Computed values

triclinic ferric molybdate (Fe2Mo3O12) in P-1, triclinic | r²SCAN+U+rVV10 | bulk modulus K: 44 GPa
trigonal Ga2Zr9C6 in P-31m, trigonal | r²SCAN | bulk modulus K: 130 GPa
trigonal GdMnHf16C9N36 in P3, trigonal | r²SCAN | bulk modulus K: 171 GPa
tetragonal Ga7Hg16Ag8GdS32 in P-42m, tetragonal | r²SCAN | bulk modulus K: 61 GPa
tetragonal W2Cs3Si2N8 in I-42d, tetragonal | r²SCAN | bulk modulus K: 132 GPa
orthorhombic Ni2Sr2GeP in Aem2, orthorhombic | r²SCAN | bulk modulus K: 72 GPa
orthorhombic Al6As4S3 in Cmc21, orthorhombic | r²SCAN+rVV10 | bulk modulus K: 54 GPa
monoclinic Ba4Ge3O10 in C2/c, monoclinic | GGA-PBEsol | bulk modulus K: 55 GPa